[DFT (PBEsol)] HfSnS₂Se₂ [P3m1, no. 156], (0001) biaxial strain, ε = -1.5%: electron effective mass m* = 0.43 m0
[DFT (PBE)] YScO₃ [P6₃/mmc, no. 194], uniaxial strain ∥ [11̄00]: +1.6%: electron effective mass m* = 0.94 m0